CuAl2-type Ta$_2$Ni(101) surface, 9.6 Å film
functional: PBE
work function: 4.3 eV

δ-WN(11$\bar{2}$0) surface (space group P$\bar{6}$m2), 7.2 Å film
functional: PBE
work function: 4.5 eV
measured: WN (phase not stated): work function = 5 eV

VNbSe4 (space group P2/m), sheet, 1 layer
functional: vdW-DF-cx
work function: 5.0 eV

NbWTe4 (niobium tungsten telluride) (space group No. 31), ultrathin sheet, 4 monolayers
functional: LDA
work function: 5.0 eV

SrCuO2 (space group Cmcm), (001) surface, 6.0 Å film
functional: LDA
work function: 3.5 eV

cubic BAs(110) surface (space group F$\bar{4}$3m), 5.1 Å film
functional: LDA
work function: 5.8 eV

orthorhombic Sr2Si (space group Pnma), (010) surface, 5.2 Å film
functional: PBEsol
work function: 2.2 eV

cubic ZrN(110) surface, 6.4 Å film
functional: PBE
work function: 2.9 eV
measured: ZrN (Fm-3m): work function = 3.9 eV

ZrCuSn$_2$(100) surface (space group P4/nmm), 8.3 Å film
functional: vdW-DF-C09
work function: 4.1 eV

CdSiAs$_2$(11$\bar{2}$0) surface (space group R3m), 6.2 Å film
functional: LDA
work function: 5.2 eV

LaIrGe$_3$(100) surface (space group I4mm), 8.8 Å film
functional: PBEsol
work function: 4.2 eV

4Hb-TaSe2 (space group P63/mmc), sheet, 2 layers
functional: r2SCAN
remark: doubtful
work function: 5.5 eV

pyrite IrO$_2$(001) surface, 4.9 Å film
functional: PBEsol
work function: 5.5 eV

WGeSi(110) surface (space group I4mm), 11.5 Å film
functional: rev-vdW-DF2
work function: 4.6 eV

Sc$_3$Al(0001) surface (space group P6$_3$/mmc), 5.0 Å film
functional: LDA
work function: 3.9 eV

Cs$_2$Rb(010) surface (space group Fmmm), 11.3 Å film
functional: PBEsol
work function: 2.1 eV

Nb$_2$MoN$_3$(100) surface (space group Cmcm), 13.1 Å film
functional: r2SCAN+D3(BJ)-ATM
work function: 3.9 eV

CoNiSi$_4$(101) surface (space group P4/mmm), 9.2 Å film
functional: PBE
work function: 5.1 eV

PtNiSi$_2$(100) surface (space group Pmn2$_1$), 7.0 Å film
functional: PBE
work function: 4.8 eV

MoRu(110) surface (space group Pm$\bar{3}$m), 13.2 Å film
functional: PBEsol
work function: 4.8 eV

rutile VO$_2$(100) surface, 4.5 Å film
functional: PBEsol
work function: 5.4 eV
measured: VO2 (P21/c): work function = 4.81 eV

Ti$_2$CN(10$\bar{1}$0) surface (space group R$\bar{3}$m), 3.5 Å film
functional: r2SCAN
work function: 3.1 eV

ZrCoH3 (space group Cmcm), (100) surface, 3.5 Å film
functional: PBE
work function: 3.6 eV

TaPtAs$_2$Br$_2$ (space group Pm), 2D sheet, 2 layers
functional: PBE+D3(BJ)
remark: doubtful
work function: 4.8 eV

CoV2Se4 (space group C2/m), (010) surface, 5.0 Å film
functional: PBEsol
work function: 5.0 eV

Hf$_2$ZrNb$_2$S$_{10}$, Sb at the S position (site 6 of 10) in a sheet, 10% Sb
functional: PBEsol
remark: doubtful
work function: 5.4 eV

HfTiGe$_2$Si$_2$(110) surface (space group F222), 8.6 Å film
functional: PBE
work function: 4.0 eV

Nb$_2$CN(11$\bar{2}$0) surface (space group R$\bar{3}$m), 6.3 Å film
functional: PBE
work function: 3.8 eV

Y$_2$BNBr$_2$, P at the N position in a sheet, 1 in 4
functional: PBE
remark: doubtful
work function: 4.5 eV

HfZrSe$_2$Te$_2$ (space group Pm), 2D sheet, 1 layer
functional: LDA
work function: 5.0 eV

C11b Cr$_2$Al(110) surface, 8.4 Å film
functional: LDA
remark: doubtful
work function: 5.1 eV

AuSn2 (space group Fm-3m), (111) surface, 7.7 Å film
functional: PBEsol
work function: 4.0 eV